Calculated properties

[DFT-r2SCAN] Sr3Au2Te2 [R-3m]: mass per unit volume = 6.64 g/cm3, formation energy with respect to competing phases = 18 meV/atom, cohesive energy Ec = 3.88 eV/atom, N(EF) = 0.08 per eV per atom
[DFT-HSE06] K2PtTe2 [Immm]: calculated E_gap = 1.51 eV
[r2SCAN+rVV10] CHf2In5 [R-3m, no. 166]: magnetic moment per atom = 0.00 μ_B/atom
[r2SCAN+rVV10] Pb3Th [Pm-3m, no. 221]: enthalpy of formation = -0.34 eV/atom
[DFT-r2SCAN] CaIS2Sb [C2/m, no. 12]: electronic dielectric constant = 6.49
[DFT-r2SCAN] Ca3(PO4)2 [R-3]: enthalpy of formation = -3.12 eV/atom [experimental value: Ca3(PO4)2 (beta, R3c): formation enthalpy -4137.6 kJ/mol (298 K)]
[r2SCAN+rVV10] BrCa2N [R-3m, no. 166]: enthalpy of formation = -1.68 eV/atom
[DFT-PBEsol] CoCuSi4 [P4/mmm, no. 123]: mass per unit volume = 4.88 g/cm3, N(EF) = 0.27 per eV per atom
[DFT-r2SCAN] Rb2TeI4Cl2 [I4/mmm]: volume per atom = 40.5 Å3/atom
[DFT-r2SCAN] LaPdGe [Pnma]: magnetic moment per atom = 0.00 μ_B/atom
[DD-r2SCANH with spin-orbit coupling] BaPb4S5 [I4/m, no. 87]: offset of the lowest direct gap above the band gap computed with DD-r²SCANH = 0.02 eV
[r2SCAN+rVV10] SnS [P21/m]: mass per unit volume = 5.17 g/cm3, formation energy with respect to competing phases = 18 meV/atom, cohesive energy Ec = 3.78 eV/atom [experimental value: SnS (Pnma): cohesive energy 682 kJ/mol (heats of formation); SnS (herzenbergite, Pnma): density 5.2 g/cm³ (from X-ray cell)]
[r2SCAN+rVV10] Cu2Te4TiTl2 [C222, no. 21]: enthalpy of formation = -0.45 eV/atom
[r2SCAN+rVV10] BaHgS4Sn [Ama2, no. 40]: mass per unit volume = 4.97 g/cm3, formation energy with respect to competing phases = 4 meV/atom, cohesive energy Ec = 3.72 eV/atom [experimental value: BaHgS4Sn (phase not stated): density 4.96 g/cm³ (orthorhombic, experimental density)]
[PBEsol, harmonic] AlGe2Ir2 [P-3m1, no. 164], element: Ge: softest optical mode frequency at q = 0 in GGA-PBEsol (negative if unstable) = 110 cm-1, highest Γ-point phonon frequency without LO-TO splitting (PBEsol) = 332 cm-1, lowest phonon frequency at cell-doubling q-points (PBEsol, negative if imaginary) = 53 cm-1, GGA-PBEsol frequency of the leading phonon instability (negative, 0 if absent) = 0 cm-1, maximum phonon frequency (PBEsol) = 350 cm-1, PBEsol mean phonon frequency ⟨ω⟩ = 167 cm-1
[r2SCAN+rVV10] HgI4 [C2/c], no spin: mass per unit volume = 5.61 g/cm3, cohesive energy Ec = 1.44 eV/atom, N(EF) = 0.18 per eV per atom
[optB86b-vdW] Cu2O [Pn-3m]: magnetic moment per atom = 0.00 μ_B/atom
[DFT-r2SCAN] B4Lu3Y [P-6m2, no. 187]: calculated E_gap = 0.00 eV
[DFT-PBEsol] GeLiRhSc [F-43m, no. 216]: volume per atom = 14.6 Å3/atom
[DFT-r2SCAN] CaLaNSe [R3m, no. 160]: volume per atom = 22.0 Å3/atom
[DFT-HSE06] BrIZr [C2/m, no. 12]: calculated Eg (direct) = 0.96 eV
[r2SCAN+rVV10, averaged at 300 K] Sr3Mn4Hg2P6 [C2/m]: avg. mh* = 0.39 m_e
[perturbation theory (r2SCAN)] Th3P4-type Sb4Th3, temperature: 600, bands: hse06, carriers: electrons, doping: 19: ε∞ (AMSET input) = 26.2
[DFT-r2SCAN] GeLi4Zn3 [P-4m2, no. 115]: width of the spectral range with hyperbolic behavior = 0.00 eV, metric chroma (C*) = 18, L* colour parameter = 67, CIE a* = 18, b* = -5, minimum ħω_p over polarizations = 5.39 eV